Calculated properties

crystal & case & theory & remark & isotropic ¹⁷O hyperfine coupling a [MHz] & axial ¹⁷O hyperfine coupling b (A∥ = a + 2b) [MHz] & quadrupole coupling eQVzz/h of ¹⁷O [MHz] & net spin on the atom (in its Voronoi cell) [electrons] \\
\hline
alpha-quartz silicon(IV) oxide & missing oxygen atom, charge -1, spin 1/2, about C1 symmetry, nucleus: O with 2 Si at 1.58 to 1.70 Å, 1.7 Å from the atom with the most spin & DD-PBE0 on HSE06 geometries & a lower, rearranged state exists & -110 & -9.64 & -5.16 & 0.078 \\